Simulation summary

When a self-trapped hole polaron in cuprous aluminum tetrachloride (CuAlCl4) [P-42c] is calculated with r2SCAN, the EST is 0.26 eV, the trap level above the valence band edge is 0.68 eV, the structural distortion energy ΔE_dist is 0.42 eV and the hopping activation energy Ea is 0.11 eV. When SrPd2Bi2(001) [P4/nmm] (outermost layer Sr, subsurface Bi and, on the other side, outermost layer Pd, subsurface 2 Bi) is calculated with r²SCAN+rVV10, the average surface energy of the two slab faces is 0.94 J m-2 and the mean direction-averaged surface stress (tensile positive) is 0.0 N/m. We ran r2SCAN on the (101) surface of BaMn2P2 [I4/mmm] (ending in P over Mn) and found that its E_surf is 1.0 J m-2. When a dilute Y solute on Mn's site in MnB4 [Pnnm] is calculated with r2SCAN (remark: with a chemical potential of -1.18 eV for the replaced atom), the enthalpy of dissolution of the solute from its elemental form is 6.78 eV. When Mg on Ga's site in β-Ga2O3 [C2/m] (site 4i at 0.34 0 0.19) is calculated with r²SCAN with HSE06 band edges (remark: further charges may be stable), the (-/0) level relative to the valence band maximum is 1.28 eV and the (-/0) level's depth below the conduction band minimum is 2.90 eV. In experiments on Ga2O3 (β, C2/m), the defect level above the valence band is 1.1 eV (single crystal, for Mg, acceptor (0/-), level assumed equal to activation energy, resistivity activation energy). When SmOs4B4(100) [P42/n] (outermost layer B, subsurface B and Os) is calculated with r2SCAN, the E_vac − EF is 5.2 eV. When the As_N-C_Ga associate in α-gallium nitride is calculated with HSE06 (remark: As_N–C_Ga(+1) can rearrange into a lower defect; As_N–C_Ga can rearrange into a lower defect; shallow levels aren't counted), the lowest stable charge state is 1 e. We ran r²SCAN+rVV10 on Ag2Ga2Te3Se [C2] and found that its convex hull distance ΔE_hull is 9 meV/atom, its cohesive energy of the solid is 3.17 eV per atom, its volumetric mass density is 5.92 g/cm³ and its formation enthalpy with spin-orbit coupling is -0.340 eV per atom. We ran r2SCAN on double perovskite Ba2YSbO6(110) [Fm-3m] (outermost layer 2 O, subsurface Ba2YSbO2, from the bulk band edges) and found that its electron affinity (EA) is 1.3 eV. When the (10-12) surface of Ba3Cr2WO9 [P63/mmc] (ending in half a plane of Ba over BaO2, from the bulk band edges) is calculated with HSE06, the ionization potential (IP) is 4.2 eV. We ran r2SCAN on Ba2RuH6(331) [Fm-3m] (outermost layer 2 H, subsurface BaH) and found that its energy of occupied surface states above the valence band maximum is 0.39 eV and its isotropic surface stress f (tensile positive) is 0.7 N/m. We ran HSE06 on F_S in Cd5SeS4 [R3m] (site 3a at 0 0 0.25) and found that its (0/+) level relative to the valence band maximum is 1.69 eV and its (0/+) level's depth below the conduction band minimum is 0.03 eV.